Simulation summary

* Ge$_{3}$Ru$_{4}$Si (R3, rhombohedral), point defect Co$_{Ru}$ (next to 6 Ge, 6 Ru and 1 Si), 1-in-16 replacement: LDA total spin moment per cell 1.013 μB, largest atomic spin magnetic moment 0.646 μB
* Mo$_{3}$NbW$_{3}$ (R3m, rhombohedral): PBEsol cell parameter a 4.467 Å, unit cell dimension c 19.16 Å